First-principles data

According to r2SCAN+rVV10, a ferroelectric Pca2_1 Hf₀.₅Zr₀.₅O₂(001) film sandwiched between W(110) electrodes under short-circuit conditions (8 cation planes thick, ordered alloy, bcc W strained to fit the film, abrupt single-domain model, polarization counted from cubic fluorite, with Al in place of all the outermost cations and 1/2 O removed for each outermost cation at its top interface, polarized toward the top interface, at the interface that the polarization points away from) (remark: not checked against measurements) has an areal density of contacts from the film's Hf to the electrode's W of 15.1 per nm², a shortest length of contacts from the film's Hf to the electrode's W of 2.94 Å and a mean length of contacts from the film's Hf to the electrode's W of 3.51 Å.